GFN1-xTB (tight binding) gives SnSi5Ge6 [C2] (+3% uniaxial strain along [010]) a hole mass (harmonic mean over directions) of 0.164 m_e, an energy relative to the unstrained cell of 4.884 meV/atom and a uniaxial stress, positive in tension of 2.264 GPa.

PBE+D3(BJ) gives Mo3ReS8 [Imm2, #44] a density of states within about 0.4 eV of the Fermi level of 0.241 states/eV per atom.

PET-OMat-S (machine-learned potential) gives AlTi [P4/nmm, #129] a formation energy of -0.19 eV/atom. Measurements on AlTi (δ) find a formation enthalpy of -73.9 kJ/mol, or -0.383 eV/atom.

PBEsol gives Cu2NiMo2Ru3 [C222, #21] (fixed Ru3Co2NiCu2 cell) a density of states within about 0.2 eV of the Fermi level of 0.877 states/eV per atom.